Calculated properties

crystal	functional	remark	result
cubic KMgF₃ (110) grown on hexagonal InGaO₃ (11-20)	r2SCAN+rVV10	-	work of separation (WoS) 1.08 J/m2; minimum distance across the interface d_min 1.90 Å; interfacial dipole energy 0.939 eV
R-3c Al2O3(0001) on R-3m LiCoO2(0001)	r2SCAN+rVV10	-	work of separation (WoS) 2.35 J/m2; minimum distance across the interface d_min 1.94 Å; interfacial dipole energy 3.79 eV
tetragonal SnF₄ (001) grown on double perovskite Ca₃WO₆ (001)	r2SCAN+rVV10	-	work of separation (WoS) 0.570 J/m2; minimum distance across the interface d_min 2.34 Å; interfacial dipole energy 2.04 eV
Fm-3m MgO(100) on F-43m ScNiSb(100), fit 2	r2SCAN+rVV10	-	work of separation (WoS) 0.890 J/m2; minimum distance across the interface d_min 1.94 Å; interfacial dipole energy -0.862 eV
Cmcm YGe(001) on P-421c Pd4S(100)	r2SCAN+rVV10	-	work of separation (WoS) 3.60 J/m2; minimum distance across the interface d_min 2.42 Å; work function difference (YGe minus Pd₄S) -1.80 eV
cubic LiCl (100) grown on cubic ScNiSb (110)	r2SCAN+rVV10	-	work of separation (WoS) 0.507 J/m2; minimum distance across the interface d_min 2.64 Å; interfacial dipole energy -1.28 eV
marcasite-type CuSe₂ (010) grown on cubic BaTe (100)	r2SCAN+rVV10	this method failed a lab check: work of separation	work of separation (WoS) 0.495 J/m2
C2/c LuNbO4(110) on C2/m As2Te3(001)	r2SCAN+rVV10	-	work of separation (WoS) 0.434 J/m2; minimum distance across the interface d_min 1.97 Å; interfacial dipole energy -0.899 eV
Fm-3m LiCl(100) on I-42m Zr3GeO8(001)	r2SCAN+rVV10	-	work of separation (WoS) 1.04 J/m2; minimum distance across the interface d_min 1.92 Å; interfacial dipole energy -0.662 eV
bcc W (110) grown on C15 NdPt₂ (110)	r2SCAN+rVV10	-	work of separation (WoS) 4.16 J/m2; minimum distance across the interface d_min 2.49 Å; work function difference (W minus NdPt₂) 1.35 eV
HfSiO₄ (100)–Ni (001) interface	r2SCAN+rVV10	this method failed a lab check: a work of adhesion's change between two substrates	interfacial cleavage energy 1.33 J/m2; work of adhesion (capped at twice the metal surface energy) 1.33 J/m2; equilibrium wetting angle θeq 123 °
rhombohedral InF₃ (01-12) grown on hexagonal MoSe₂ (0001)	r2SCAN+rVV10	-	work of separation (WoS) 0.254 J/m2; minimum distance across the interface d_min 2.99 Å; interfacial dipole energy 0.194 eV
Fm-3m SrO(100) on I4/mmm Ca4Sb2O(001)	r2SCAN+rVV10	-	work of separation (WoS) 0.590 J/m2; minimum distance across the interface d_min 2.33 Å; interfacial dipole energy -2.56 eV
R-3c Ga2O3(01-12) on R-3 MgTiO3(01-12), fit 2	r2SCAN+rVV10	-	work of separation (WoS) 3.14 J/m2; minimum distance across the interface d_min 1.88 Å; interfacial dipole energy 0.773 eV
fcc Al (110) grown on cubic Co₂MnSi (110)	r2SCAN+rVV10	-	work of separation (WoS) 3.44 J/m2; minimum distance across the interface d_min 2.38 Å; work function difference (Al minus Co₂MnSi) -0.664 eV
trigonal ZrSe₂ (0001) grown on trigonal SnSe₂ (0001)	r2SCAN+rVV10	-	work of separation (WoS) 0.306 J/m2; minimum distance across the interface d_min 3.76 Å; interfacial dipole energy -0.0374 eV
tetragonal MgF₂ (110) grown on tetragonal SrAu₂O₄ (112)	r2SCAN+rVV10	-	work of separation (WoS) 1.06 J/m2; minimum distance across the interface d_min 2.02 Å; interfacial dipole energy 0.609 eV
cubic BaF₂ (111) grown on orthorhombic Ag₃PS₄ (010)	r2SCAN+rVV10	-	work of separation (WoS) 0.293 J/m2; minimum distance across the interface d_min 2.43 Å; interfacial dipole energy -0.457 eV
fcc Pt (111) grown on tetragonal Co₂B (101)	r2SCAN+rVV10	-	work of separation (WoS) 4.60 J/m2; minimum distance across the interface d_min 2.09 Å; work function difference (Pt minus Co₂B) 1.30 eV
cubic RuSi (110) grown on tetragonal SnO₂ (100)	r2SCAN+rVV10	-	work of separation (WoS) 2.25 J/m2; minimum distance across the interface d_min 1.63 Å; interfacial dipole energy -0.697 eV
trigonal La₂O₂S (0001) grown on InSe (0001) (P6₃/mmc)	r2SCAN+rVV10	-	work of separation (WoS) 0.409 J/m2; minimum distance across the interface d_min 3.38 Å; interfacial dipole energy 0.0870 eV
cubic Sc₂O₃ (100) grown on P-AuBr (001)	r2SCAN+rVV10	-	work of separation (WoS) 0.587 J/m2; minimum distance across the interface d_min 2.04 Å; interfacial dipole energy -0.301 eV
P-3m1 SnSe2(0001) on R-3m SnSb2Te4(0001)	r2SCAN+rVV10	-	work of separation (WoS) 0.244 J/m2; minimum distance across the interface d_min 3.61 Å; interfacial dipole energy 0.451 eV
Cmcm TiSi2(021) on Fm-3m InTe(111)	r2SCAN+rVV10	-	work of separation (WoS) 1.30 J/m2; minimum distance across the interface d_min 2.67 Å; work function difference (TiSi₂ minus InTe) 0.687 eV